Computed values

[r²SCAN with semicore states] a-InGaZnO (In:Ga:Zn = 4:1:1), Zn atom (bonded to 5 O at 1.94 to 2.20 Å), defect-free, melt-quenched sample 5 (remark: such values missed their lab check; a learned potential made the glass): C_Q(⁶⁷Zn) = 19.4 MHz
[r²SCAN on HSE06 geometries] Si, interstitial Cu atom adjacent to substitutional Sn, charge 0, spin 1/2, about C2v symmetry, nucleus: Si with 4 Si at 2.36 to 2.39 Å and 1 Cu at 2.44 Å, 2.44 Å from the atom with the most spin, mean of 2 alike (remark: probably depends on the cell's size; the isotropic part lacks core polarization): isotropic HFCC of ²⁹Si = -23.7 MHz, A_dip(²⁹Si) (A∥ = A_iso + 2A_dip) = 0.47 MHz
[HSE06 ΔSCF on r²SCAN geometries] indium gallium oxide (amorphous, 2 In per 1 Ga), In atom (neighbours O at 2.05, 2.11, 2.14, 2.22 and 2.23 Å; nearest metal In at 3.22 Å; 2.34 Å from the defect) at an O vacancy (charge +2; the missing O was bonded to 4 In; nearest metals In at 2.2 Å, In at 2.3 Å, In at 2.3 Å, In at 2.5 Å and In at 3.6 Å) (remark: not checked against measurements; a learned potential made the glass; without the cell's charged background, about 0.2 eV higher per unit of positive charge): indium 3d core-level binding energy minus its mean value in the film without defects = 0.39 eV
[RPBE//rev-vdW-DF2] Al(CH3)3(a) → Al(CH3)2(a) + CH3(a) at the Al-terminated Ni2Al3(10-11) surface (remark: this method puts whole depositions too far uphill): reaction energy at infinite separation of the adsorbed species = -0.65 eV